{"formula": "cesium potassium bromide CsK₂Br₃", "sg": "Immm, orthorhombic", "xc": "revM06", "calculated smallest direct gap [eV]": 6.717}
{"formula": "Co-Ag-Sn compound CoAgSn₄", "sg": "P4/mmm, tetragonal", "xc": "HSEsol", "calculated band gap [eV]": 0.00}
{"formula": "copper niobium sulfide CuNb₂S₆", "sg": "P1̄, triclinic", "xc": "HSE06", "volume per atom [Å³ per atom]": 21.9}
{"formula": "YPd", "sg": "Cmcm", "case": "+1.2% uniaxial strain along [010]", "xc": "MEAM (force field)", "minimum optical phonon frequency ω_min at the Γ point (imaginary modes negative) [cm-1]": 19.86}
{"formula": "Ta5Pd2", "sg": "I4/mmm", "xc": "LAK", "remark": "doubtful: it includes the strain energy of another functional's geometry", "formation energy from the elements [eV/atom]": -0.16}
{"formula": "La-Au-Zn compound LaAu₂Zn₃", "sg": "P6/mmm, hexagonal", "xc": "r²SCAN", "volume per atom [Å³ per atom]": 19.2}
{"formula": "ScInN2", "sg": "R-3m", "xc": "r²SCAN", "volume per atom [Å³ per atom]": 12.1}
{"formula": "Sr₂Ca₂Mg₂AsP₃", "sg": "Cm, monoclinic", "case": "strained +2.25% in shear between [001] and [010]", "xc": "HSE06", "calculated smallest direct gap [eV]": 2.044, "strain energy per atom [meV atom⁻¹]": 1.568, "tangential stress [GPa]": 0.884}
{"formula": "AlNH₂", "sg": "P3m1, trigonal", "case": "using the GaNH₂ cell parameters", "xc": "DD-RSH-CAM", "calculated smallest direct gap [eV]": 7.816}
{"formula": "Hf3VP4", "sg": "P3m1", "case": "on the lattice of Hf3TiP4", "xc": "HSE06", "net magnetic moment μ [Bohr magnetons per atom]": 0.26}
{"formula": "magnesium cadmium zinc oxide Mg₂CdZn₂O₅", "sg": "R3m, rhombohedral", "xc": "LDA", "formation energy from the elements [eV/atom]": -2.08}
{"formula": "barium magnesium sulfide Ba₂MgS₃", "sg": "P3̄m1, trigonal", "xc": "mBEEF", "me* [m0]": 0.50}
{"formula": "BeSiSb₂", "sg": "I4̄2d, tetragonal", "xc": "r²SCAN+SOC", "volume per atom [Å³ per atom]": 24.6}
{"formula": "hexagonal La2O3", "sg": "P-3m1", "case": "+1.6% biaxial strain in the (10-10) plane", "expt.": "unstrained La2O3 (P-3m1): band gap = 5.5 eV", "xc": "LDA (VWN)", "calculated band gap [eV]": 3.69}
{"formula": "ramsdellite titanium dioxide", "sg": "Pnma, orthorhombic", "case": "ε_biax = +2.4% in the (100) plane, all other strains zero", "xc": "PBEsol", "strain energy per atom [meV atom⁻¹]": 10.35, "⟨σ∥⟩ (tension positive) [GPa]": 5.803}
{"formula": "Ra₂LaAsO₆", "sg": "Fm3̄m, cubic", "xc": "PBEsol", "minimum optical phonon frequency ω_min at the Γ point (imaginary modes negative) [cm-1]": 86.98, "orientationally averaged electronic relative permittivity εr,∞": 4.684, "zero-frequency electronic refractive index (directional average)": 2.164, "birefringence Δn (ne − no)": 0.000}
{"formula": "Ga₂Al₂N₃P", "sg": "P3m1, trigonal", "case": "5 GPa", "xc": "HSE06", "volume per atom [Å³ per atom]": 12.4}
{"formula": "La₂W₄Si₃GeC₂", "sg": "I4mm, tetragonal", "xc": "PBEsol", "speed of sound (longitudinal, polycrystalline) [km s⁻¹]": 5.827, "vt (polycrystal) [km s⁻¹]": 3.407, "Debye temperature derived from elastic moduli [K]": 444.7}
{"formula": "Ta-Au compound TaAu₃", "sg": "P6̄m2, hexagonal", "xc": "optB88-vdW", "DOS within ~0.2 eV of EF [states/eV per atom]": 0.449, "Fermi velocity averaged over the Fermi surface [10⁵ m/s]": 6.253}
{"formula": "Ni-Au-Ga compound Ni₂AuGa", "sg": "P4/mmm, tetragonal", "xc": "HSE06", "DOS within ~0.2 eV of EF [states/eV per atom]": 0.175, "Fermi velocity averaged over the Fermi surface [10⁵ m/s]": 4.615, "VRH shear modulus G [GPa]": 75.42, "modulus of elasticity (Hill average) [GPa]": 198.2, "elastic stiffness c11 [GPa]": 259.0, "elastic stiffness c12 [GPa]": 118.2}
{"formula": "Sc-Pt-Ga compound ScPtGa", "sg": "P6₃/mmc, hexagonal", "xc": "r²SCAN+SOC", "volume per atom [Å³ per atom]": 17.0}
{"formula": "Sn₃As₂Se₆", "sg": "P3̄, trigonal", "xc": "r²SCAN", "remark": "doubtful: the gap is so narrow that the bands may be crossed or inverted", "calculated band gap [eV]": 0.12}
{"formula": "Al₃BN₂P₂", "sg": "P4̄m2, tetragonal", "xc": "MACE-MPA-0 (machine-learned potential)", "elastic stiffness c44 [GPa]": 94.62, "Voigt-Reuss-Hill Poisson ratio ν_VRH": 0.265, "HV (empirical estimate) [GPa]": 10.60, "speed of sound (longitudinal, polycrystalline) [km s⁻¹]": 8.724, "vt (polycrystal) [km s⁻¹]": 4.937, "Debye temperature derived from elastic moduli [K]": 693.4}
{"formula": "CaCd2ZnSe4", "sg": "R3m", "case": "at 2 GPa", "xc": "rev-vdW-DF2", "volume per atom [Å³ per atom]": 27.8}